Computed values

According to PBEsol, Cd$_3$TeS$_2$ in C2 has an E$_f$ of -0.44 eV per atom.
At the PBEsol level, Cd$_2$HgBe$_2$S$_5$ in R3m shows an E$_f$ of -0.60 eV per atom.
At the WC level, ZnHfO$_3$ in R3c shows an E$_f$ of -2.90 eV per atom.
According to r²SCAN+SOC, Mg2CdSc6Ga3 in Cmmm (remark: doubtful: it includes the strain energy of another functional's geometry) has an E$_f$ of -0.43 eV per atom.
According to HSE06, HfPtNiSi$_2$ in I$\bar{4}$m2 has an E$_f$ of -0.85 eV per atom.
According to HSE06, BeZnSn$_2$As$_4$ in I$\bar{4}$2m (remark: doubtful: it includes the strain energy of another functional's geometry) has an E$_f$ of -0.26 eV per atom.
At the PBEsol level, ReVB2 in Amm2 shows an E$_f$ of -0.62 eV per atom.
According to MACE-MPA-0 (machine-learned potential), MgNbGa2 in P4/mmm has an E$_f$ of -0.21 eV per atom.
At the HSE06 level, NaAgIn$_2$S$_2$Te$_2$ in C2 shows an E$_f$ of -0.65 eV per atom.
At the r2SCAN level, CsMg$_2$Zn$_2$As$_3$ in Pmmm shows an E$_f$ of -0.64 eV per atom.
At the PET-OMat-S (machine-learned potential) level, Ta$_3$ZrW$_2$C$_3$ in P3m1 shows an E$_f$ of -0.43 eV per atom.
At the PET-OMat-S (machine-learned potential) level, Be$_2$Zn$_3$S$_3$Se$_2$ in R3m shows an E$_f$ of -0.79 eV per atom.